First-principles data

| compound | case | functional | shortest F-Rh distance [Å] | Bader charge of the F solute [e] | expansion normal to the boundary, relative to the clean one [Å] |
|---|---|---|---|---|---|
| F at the Σ5 (310)[001] symmetric tilt grain boundary in fcc Rh | interstitial, 1.09 solute atoms per nm² | r²SCAN | 2.07 | -0.69 | 0.08 |